r2SCAN+rVV10 run on isolated Co adatom on Cu(100) whose top layer contains W at a fraction of 1/4 (remark: this method missed its lab check on metal adatoms; the adatom is metastable, as it's lower once it enters or rearranges the surface; the adatom is partly embedded, or the surface buckles under it; the added element's arrangement is assumed) finished: adatom binding energy relative to the free atom (negative = bound) = -4.631 eV
rev-vdW-DF2 run on MoO(OH)Br2 adsorbate on a Mo/Si-terminated (110) slab of tetragonal MoSi2 finished: q_Bader(ads) = -1.23 e, change in work function due to adsorption of one adsorbate per 1.25 nm² = 0.15 eV, harmonic ν_max of the adsorbate = 3674 cm^-1
rev-vdW-DF2//r2SCAN+rVV10 run on Ru(0001) with 1.0 I per nm² on its terrace, etch step *RuI + *I → RuI2(g) (the Ru is an adatom, and takes I from the terrace), 1.01 nm² cell (remark: not checked against measurements; its electronic state is in doubt) finished: reverse reaction barrier with the products still adsorbed = 0.06 eV
ωB97M-V with measured sublimation enthalpies and rev-vdW-DF2's formation energy of the solid run on reaction Sc(Me-amd)Cp2(g) + 4 [Al(CH3)2Cl]2(g) → Al3Sc(s) + AlCp(g) + 4 Al(CH3)Cl2(g) + 19/2 C2H4(g) + 2 HCN(g) + 5 H2(g), Me-amd: N,N'-dimethylacetamidinate (remark: this method missed its lab check) finished: heat of reaction at 298 K (ΔH) = 18.74 eV
RPBE//r2SCAN+rVV10 run on α-cristobalite SiO2(101) with a single-silanol surface concentration of 4.9 × 10¹⁴ cm⁻², reaction O-H* + BCl3 + H2O → O-BCl2* + HCl + H2O (first ligand exchange), 1.63 nm² cell (remark: r2SCAN+rVV10 missed its lab check on barriers) finished: ΔE‡ from an intermediate = 0.28 eV, barrier height measured from the separated reactants = -0.03 eV, reverse activation energy from an intermediate = 0.51 eV, overall kinetic barrier (largest E_later − E_earlier over all pairs of states, counting desorption) = 0.28 eV
ωB97M-V/SMD//B3LYP-D4 run on first transition state in the aqueous cleavage of the Ge-O bond of Ge(OH)3-OSiH3 (a cluster model of SiGe's oxide) by HF, 1 further explicit water, etchant at 1 mol/L, associative path; at this point: Ge-F forms and 2 H transfers finished: WBI of the Ge–O bond to the leaving group = 0.66, central Ge atomic charge (IAO) = 1.76 e, IAO charge on the leaving O = -1.00 e, Wiberg bond index of the forming Ge–F bond = 0.22
RPBE//rev-vdW-DF2 run on reaction Ti(C6H6)2* → Ti(cyclo[CCHCHCHCHCH])(C6H6)* + H* on N/Ti-terminated TiN(100) (remark: the barrier may be too low, as DFT didn't follow the whole path) finished: apparent activation barrier, referenced to the gas-phase reactant = 1.44 eV
r2SCAN on r2SCAN+rVV10 geometries run on hydroxylated (0001) slab of wurtzite ZnO (bridging OH: 5.6 nm⁻²), C atom (bonded to 3 H and N; C-N 1.45 Å; one of 4 alike) of intact adsorbed HfCp(NMe2)3, coverage 0.92 per nm² (remark: the slab has an unscreened polarization field; partly dissociated, with a bond stretched by over 18%; a bond of the surface opens) finished: Bader atomic charge q(C) in the electronic ground state = 0.39 e, Bader charge on C in the core-hole state, including the charge of the hole = -0.75 e, Bader electrons gained by the adsorbate upon core-hole creation (overestimates the charge transfer) = 0.17, max–min spread in initial-state C 1s chemical shifts among like atoms = 0.40 eV
ωB97X-D3(BJ) run on reactant complex of the gas-phase protolysis Cu(hfac)(vtms) + CH3OH → Cu(CH3O)(vtms) + Hhfac, singlet; Hhfac: hexafluoroacetylacetone (enol), hfac: hexafluoroacetylacetonate, vtms: vinyltrimethylsilane, SiC5H12 finished: separation of the hydrogen and oxygen atoms between which the reaction forms a bond = 2.67 angstrom, bond order (Mayer) of the H–O bond formed on going from reactants to products = 0.00
HSE06 ΔSCF on r2SCAN geometries run on amorphous 10:1:1 indium-gallium-zinc oxide, O atom (neighbours In at 2.11 Å (which has 5 O), In at 2.20 Å (5 O), In at 2.21 Å (5 O), In at 2.30 Å (4 O); 2.7 Å from the defect) at an O vacancy (charge 0; the missing O was bonded to 4 In; nearest metals In at 1.5 Å, In at 1.9 Å, In at 2.4 Å, In at 2.6 Å and In at 3.7 Å) (remark: not checked against measurements; a learned potential made the glass; includes a lasting rearrangement of the glass) finished: ΔE_B(O 1s) with respect to the pristine-film O average = 0.04 eV
HISS run on alpha-Al2O3, germanium-for-aluminum substitution (Ge_Al), net spin 0 μB at charge +1 and 1 μB at charge 0 (remark: one charge is never the lowest (negative U); such barriers missed their lab check, and real ones can be far lower) finished: electron capture barrier from Marcus theory (initial charge state +1) = 0.02 eV, Marcus barrier for hole capture in charge state 0 = 2.28 eV
r2SCAN with HSE06 band edges + a hydrogenic model with r2SCAN's band mass run on ferroelectric SrBi2Ta2O9, erbium-for-strontium substitution (Er_Sr), in the growth that favours it most, with chemical potentials relative to the elements of -6.69 eV for Er and -5.08 eV for Sr (remark: the guest's 4f shell is frozen; not checked against measurements) finished: formation energy at the VBM for charge state 0 = 1.53 eV
r2SCAN+rVV10 run on SiMe3(OMe) adsorbed on bare monoclinic ZrO2(-111), coverage 0.75 per nm², intact (remark: at best metastable, as a reacted form is lower in r2SCAN+rVV10) finished: shortest O(adsorbate)-Zr(surface) bond length = 2.38 angstrom, largest-magnitude change in Si-O bond length on adsorption (signed) = 0.043 angstrom, largest-magnitude change in C-O bond length on adsorption (signed) = 0.035 angstrom, largest-magnitude change in Si-C bond length on adsorption (signed) = -0.016 angstrom
PBEsol on r2SCAN geometries run on WC (P-6m2, No. 187), vacancy-assisted zirconium migration, on W's site, paired with a vacancy of W (remark: not checked against measurements; may not be converged with the cell's size) finished: solute–vacancy binding enthalpy at 0 K (positive when the pair is bound) = 0.64 eV
r2SCAN meta-GGA run on amorphous 3:2:1 indium-gallium-zinc oxide, In atom (bonded to 6 O; 3.66 Å from the defect) at an O vacancy holding one H (charge +1; as H on metal; the missing O was bonded to 2 In, 1 Ga and 1 Zn; nearest metals Ga at 1.8 Å, Zn at 2.1 Å, In at 2.2 Å, In at 2.5 Å and In at 3.4 Å) (remark: not checked against measurements; a learned potential made the glass; without the cell's charged background, about 0.2 eV higher per unit of positive charge; with the core hole its sign may differ) finished: In 1s binding energy shift in the initial-state approximation, relative to the In mean in the pristine film = -0.28 eV, initial-state In 1s core-level binding energy shift relative to the same atom in the defect-free structure = 0.05 eV
r2SCAN+rVV10 run on slab model of the monoclinic Hf0.5Zr0.5O2 (011) surface (P21/c, free-standing, 8 cation layers), Hf and Zr in alternate planes, with 1 × (3 O replaced by 2 N) on each face per 38 Å² cell (remark: not checked against measurements) finished: average bond length d_avg of O coordinated to 3 metal atoms at the surface with higher E_vac = 2.15 angstrom, average Bader charge of 3-fold cation-coordinated oxygen at the higher-vacuum-level surface = -1.35 e
r2SCAN+rVV10 run on adsorbate-free β-Ga2O3(010), surface Ga atom (bonded to 3 O, and to N of the adsorbate; level with the adsorbate-free surface's top heavy atom) beside the adsorbed product of the step NH3 → NH2* + H* (NH3 dissociates at a bond to H), coverage 0.73 per nm² (remark: the surface is metastable, as it has a lower form; the product may have lower forms) finished: min. Ga-O bond distance = 1.77 angstrom, maximum bond distance r_max(Ga–O) = 1.88 angstrom, r(Ga_surf–N_ads) = 2.01 angstrom
r2SCAN meta-GGA run on amorphous 1:1:2 indium-gallium-zinc oxide, O atom (bonded to 1 In, 1 Ga and 1 Zn; 2.69 Å from the defect) at interstitial H (charge +1; as a hydroxyl; nearest metals Zn at 2.5 Å, Zn at 2.5 Å, In at 2.7 Å, In at 2.7 Å and In at 2.7 Å) (remark: such values missed their lab check; a learned potential made the glass; includes a lasting rearrangement of the glass) finished: electric quadrupole coupling constant C_Q of the O-17 nucleus = 4.26 MHz, electric field gradient asymmetry parameter = 0.23
HSE06 ΔSCF on r2SCAN+rVV10 geometries run on pristine AlN (10-10) facet, surface Al atom (bonded to 4 N; 0.1 Å above the adsorbate-free surface's top heavy atom) beside reacted F2 (split into 2 × F (on Al)), coverage 1.08 per nm² (remark: its lab check passed, but had no case like this; its calibration, in a metal, may not carry over; other products may be lower) finished: Al 2p3/2 BE (vs. E_vac of the adsorbate-free surface, one-point calibration to experiment) = 78.28 eV
HSE06 hybrid DFT run on cubic GaAs, cobalt in an interstitial position (Co_i), charge +1, spin 1, about Td symmetry, nucleus: Ga with 4 As at 2.41 to 2.49 Å and 1 Co at 2.57 Å, 2.57 Å from the atom with the most spin, mean of 4 alike (remark: the isotropic part lacks core polarization) finished: A_iso(⁶⁹Ga) = -0.10 MHz, dipolar hyperfine coupling T(⁶⁹Ga) (A∥ = A_iso + 2T) = -0.95 MHz
rev-vdW-DF2 run on the reaction NiCp(NO)(g) + 1/3 Si3H8(g) → NiSi(s) + 2/3 CpH(g) + 1/6 CH2CHCCH(g) + CO(g) + NH3(g) (remark: this method missed its lab check, putting depositions too far uphill) finished: ΔE_rxn (electronic) = -2.55 eV, Gibbs free energy of reaction at 200 °C and 1 bar partial pressure of each gas = -3.47 eV, Gibbs free energy of reaction at 300 °C and 1 bar partial pressure of each gas = -3.68 eV, Gibbs free energy of reaction at 400 °C and 1 bar partial pressure of each gas = -3.89 eV
r2SCAN meta-GGA run on CoSi2 (Fm-3m), fluorite-type structure, in shear on (110) along [1-10], other stresses relaxed (remark: past the first instability in r2SCAN) finished: normal strain ε_n across the shear plane at γ = 21% = 2.0 %, normal strain ε_n across the shear plane at γ = 24.5% = 2.5 %, normal strain ε_n across the shear plane at γ = 28% = 3.0 %, normal strain ε_n across the shear plane at γ = 31.5% = 3.6 %, normal strain ε_n across the shear plane at γ = 35% = 4.4 %, normal strain ε_n across the shear plane at γ = 38.5% = 5.2 %
r2SCAN on HSE06 geometries run on zircon-type HfSiO4, nitrogen-silicon pair (N_O–Si_Hf), charge -2, spin 1/2, about C1 symmetry, nucleus: N with 2 Si at 1.65 to 1.68 Å and 1 Hf at 2.15 Å, part of the defect, 1.68 Å from the atom with the most spin (remark: the sign means little, as η is near 1) finished: ¹⁴N quadrupole coupling constant e²qQ/h = -0.98 MHz
r2SCAN ΔSCF on r2SCAN+rVV10 geometries run on hydroxylated monoclinic HfO2(-111), with 2.3 terminal OH and 2.3 bridging OH per nm², C atom (bonded to H, O and 2 C; one of 4 alike) of intact adsorbed Ti(OiPr)4, coverage 0.57 per nm² (remark: its lab check passed, but had no case like this) finished: C 1s BE (vs. E_vac of the adsorbate-free surface, one-point calibration to experiment) = 291.20 eV
GGA-PBEsol run on single Cr adatom on clean InP(110) (remark: the same calculation in r2SCAN+rVV10 missed its lab check on barriers; the adatom is metastable, as it's lower once it enters or rearranges the surface; it may sink or react before it hops; it lies within the top layers, so is no ordinary adatom) finished: hopping barrier along the easiest diffusion direction = 0.444 eV
RPBE run on interfacial Cl at coincident Cu(111)/W(110), one solute atom per 1.11 nm², matched at 10:8 surface cells, rotated by 5.3°, W strained by -0.3% and -2.3% (remark: the same calculation in r2SCAN missed its lab check; an idealized interface, with no sites tried inside the W; the conductor would break within itself first) finished: Rice-Wang strengthening energy per solute atom (positive = strengthening, negative = embrittling), solute remaining on the W surface = -3.89 eV
r2SCAN meta-GGA run on amorphous 1:3:6 indium-gallium-zinc oxide, O atom (bonded to 2 Ga and 1 Zn; 3.90 Å from the defect) at interstitial H (charge -1; as H on metal; nearest metals In at 1.8 Å, Zn at 1.9 Å, Zn at 2.5 Å, Zn at 3.0 Å and Zn at 3.0 Å) (remark: not checked against measurements; a learned potential made the glass; usually not the lowest form at this charge; without the cell's charged background, about 0.2 eV higher per unit of positive charge; with the core hole its sign may differ) finished: O 1s binding energy shift in the initial-state approximation, relative to the O mean in the pristine film = -0.21 eV, initial-state O 1s core-level binding energy shift relative to the same atom in the defect-free structure = -0.04 eV
r2SCAN-D4/SMD//B3LYP-D4 with no outer waters run on aqueous conversion of [As(C2H3O2)2(OH)] (trigonal pyramidal, singlet, ligand bound by 2 carboxyl O) to [As(C2H3O2)2(OH)(H2O)] (seesaw, singlet, ligand bound by 2 carboxyl O), balanced by liquid water; ligand, in any protonation state: acetate (remark: not checked against measurements) finished: standard Gibbs energy change (ΔG°, 25 °C) = 23.9 kJ mol⁻¹
LC-ωPBE-D3(BJ)/SMD//B3LYP-D4 with no outer waters run on aqueous conversion of [Ce(C2H4O7P2)(H2O)4]⁻ (roughly pentagonal bipyramidal, doublet, ligand bound by 3 phosphoryl O, protonated at alcohol O) to [Ce(C2H5O7P2)(OH)(H2O)3]⁻ (octahedral, doublet, ligand bound by 2 phosphoryl O, protonated at alcohol O and phosphoryl O), balanced by liquid water; ligand, in any protonation state: 1-hydroxyethane-1,1-diphosphonate (remark: not checked against measurements) finished: standard Gibbs energy change (ΔG°, 25 °C) = 8.3 kJ mol⁻¹
RPBE on rescaled r2SCAN geometries run on Ta2N (P-3m1, No. 164), isolated [10-10] wire in vacuum, 0.82 nm in diameter,, 21 atoms per repeat, as Ta14N7, in a competing spin state with moments of up to 0.22 μB that sum to 0.97 μB finished: energy per 21-atom cell relative to the spin state with moments of up to 0.24 μB summing to 0.48 μB = 0.014 eV
ωB97M-V/SMD//B3LYP-D4 run on reaction of neutral HF with SiF3-CH2NH2 in water that breaks the Si-C bond (cluster model of an as-made or post-plasma low-k film), 3 further explicit waters, etchant at 1 mol/L, associative path (remark: this method missed its lab check) finished: ΔG(separated reactants → reactant complex) at 25 °C = -1.4 kJ mol⁻¹, activation free energy ΔG‡ from the isolated reactants to TS1 at 25 °C (H transfer with formation of the Si-O bond) = 19.2 kJ mol⁻¹, free energy of intermediate 1 (adduct) at 25 °C with respect to the separated reactants = -50.1 kJ mol⁻¹, relative Gibbs energy of TS2 at 25 °C (forming Si–F bond, 3 H transfers, separated reactants = 0) = -11.3 kJ mol⁻¹, ΔG of the second intermediate vs. separated reactants (adduct, 25 °C) = -59.0 kJ mol⁻¹, Gibbs energy of the third transition state relative to the separated reactants (Si-C breaking and H transfer, 25 °C) = 46.8 kJ mol⁻¹
rev-vdW-DF2 run on reaction Sc(CH3C(O)CHC(CH2)O)* → Sc* + CH3C(O)CHC(CH2)O* on Sc/Si-terminated ScSi(010) (axes c < a < b) (remark: this method missed its lab check; the saddle has no imaginary mode on a rigid slab) finished: intrinsic activation energy of the surface step, from the adsorbed reactant = 1.90 eV